First-principles data

Task: estimate the HSE06 result for Li4Sr4Bi3Sb (space group I4mm) (+1.5% uniaxial strain along [100]).
Answer: lattice constant c 14.90 Å, density 5.364 g/cm³, mean distance to the nearest neighbour 3.070 Å, shortest distance from Sb to its first shell of neighbours 2.896 Å, longest distance from Sb to its first shell of neighbours 2.896 Å and mean transverse strain -0.378 %

Q: What does r²SCAN give for Ag9Cu (space group P4/m) (-3% biaxial strain in the (100) plane)?
A: The lattice constant c is 3.921 Å, the density is 10.46 g/cm³, the mean distance to the nearest neighbour is 2.765 Å, the shortest distance from Ag to its first shell of neighbours is 2.733 Å, the longest distance from Ag to its first shell of neighbours is 3.003 Å and the strain normal to the (100) plane is 4.160 %.

Task: estimate the r²SCAN result for Zr5Ni4Al (space group P4/m) (-1.6% uniaxial strain along [110]).
Answer: lattice constant c 3.337 Å, density 7.048 g/cm³, mean distance to the nearest neighbour 2.639 Å, shortest distance from Ni to its first shell of neighbours 2.544 Å, longest distance from Ni to its first shell of neighbours 2.851 Å and mean transverse strain 0.581 %

Task: estimate the r²SCAN result for Mo4AlGeC2 (space group P-6m2) (+2.4% biaxial strain parallel to (10-10)).
Answer: lattice constant c 13.31 Å, density 7.720 g/cm³, mean distance to the nearest neighbour 2.270 Å, shortest distance from Mo to its first shell of neighbours 2.096 Å, longest distance from Mo to its first shell of neighbours 2.152 Å and strain normal to the (10-10) plane -1.975 %

Task: estimate the HSE06 result for ordered Cd0.5Zn0.5Te (space group P3m1) (remark: doubtful: two programs disagree under PBEsol).
Answer: lattice constant c 14.80 Å

Q: What does HSE06 give for Rb3TcO4 (space group I-42m) (+2% uniaxial strain along [100])?
A: The lattice constant c is 8.261 Å, the density is 4.003 g/cm³, the mean distance to the nearest neighbour is 2.185 Å, the shortest distance from Rb to its first shell of neighbours is 2.774 Å, the longest distance from Rb to its first shell of neighbours is 2.949 Å and the mean transverse strain is -0.906 %.

Q: What does r²SCAN give for Pt2CoRu5Al8 (space group I4/mmm) (+2% biaxial strain in the (100) plane)?
A: The lattice constant c is 24.12 Å, the density is 8.929 g/cm³, the mean distance to the nearest neighbour is 2.543 Å, the shortest distance from Al to its first shell of neighbours is 2.506 Å, the longest distance from Al to its first shell of neighbours is 3.314 Å and the strain normal to the (100) plane is -1.337 %.

Q: What does HSE06 give for RbAgC2 (space group P4_2/mmc) (remark: doubtful: two programs disagree under PBEsol)?
A: The lattice constant c is 8.166 Å.

Q: What does HSE06+D3 give for carbon dioxide (CO2) (space group P4_2/mnm) (under an applied pressure of 1 GPa)?
A: The lattice constant c is 4.694 Å, the density is 1.777 g/cm³, the mean distance to the nearest neighbour is 1.161 Å, the shortest distance from C to its first shell of neighbours is 1.161 Å and the longest distance from C to its first shell of neighbours is 1.161 Å.
Measurements on CO2 (solid, Pa-3) at ambient pressure find a density of 1.565 g/cm³ (193 K).

Task: estimate the r²SCAN result for Pt3Cu4 (space group R3m) (+1.5% biaxial strain parallel to (10-10)).
Answer: lattice constant c 45.38 Å, density 14.58 g/cm³, mean distance to the nearest neighbour 2.604 Å, shortest distance from Pt to its first shell of neighbours 2.650 Å, longest distance from Pt to its first shell of neighbours 2.935 Å and strain normal to the (10-10) plane -1.192 %

Task: estimate the GGA-PBEsol result for rhombohedral double perovskite Ba2BiTaO6 (uniaxial strain ∥ [11-20]: -2.4%) (remark: doubtful: the cells may differ in a second way, such as a distortion that only some of them made, so their differences needn't come from the stated change).
Answer: lattice constant c 14.79 Å, density 8.161 g/cm³, mean distance to the nearest neighbour 2.161 Å, shortest distance from Ta to its first shell of neighbours 1.992 Å, longest distance from Ta to its first shell of neighbours 1.999 Å and mean transverse strain 1.007 %

Q: What does r²SCAN give for scheelite lutetium orthovanadate (uniaxial strain ∥ [100]: +2.4%)?
A: The lattice constant c is 10.94 Å, the density is 6.995 g/cm³, the mean distance to the nearest neighbour is 1.828 Å, the shortest distance from O to its first shell of neighbours is 1.725 Å, the longest distance from O to its first shell of neighbours is 1.739 Å and the mean transverse strain is -0.821 %.
Experimentally, unstrained LuVO4 (zircon type, I41/amd) has a density of 6.23 g/cm³.

Q: What does HSE06 give for stannite Cu2CdSiTe4 (space group I-42m) (-3% biaxial strain parallel to (100))?
A: The lattice constant c is 11.55 Å, the density is 5.874 g/cm³, the mean distance to the nearest neighbour is 2.572 Å, the shortest distance from Cu to its first shell of neighbours is 2.569 Å and the longest distance from Cu to its first shell of neighbours is 2.574 Å.
In the lab, unstrained Cu2CdSiTe4 (tetragonal, I-42m) shows a = 6.12, c = 11.79 Å and a density of 5.8811 g/cm³ (calculated from X-ray cell).

Q: What does GGA-PBEsol give for Hf4MnCu (space group P4/mmm) (uniaxial strain ∥ [100]: +0.5%)?
A: The lattice constant c is 10.65 Å, the density is 12.99 g/cm³, the mean distance to the nearest neighbour is 2.761 Å, the shortest distance from Cu to its first shell of neighbours is 2.813 Å, the longest distance from Cu to its first shell of neighbours is 3.169 Å and the mean transverse strain is -0.158 %.

Task: estimate the r²SCAN result for Ag2F3 (space group R-3c) (started as R-3c) (remark: doubtful).
Answer: lattice constant c 13.72 Å

Task: estimate the r²SCAN result for ordered In4.5Ga0.5Pb (space group P4/mmm) (+1.5% biaxial strain parallel to (010)).
Answer: lattice constant c 12.65 Å, density 7.753 g/cm³ and mean distance to the nearest neighbour 3.233 Å